Formula, Space group, System, Functional, Remark, (+/0) CTL above the VBM [eV], Donor ionization energy (+/0) [eV]
CdInPSe, "R3m, rhombohedral", Dy at the Cd position, DFT-HSE06, 4f levels left out, 1.35, 0.01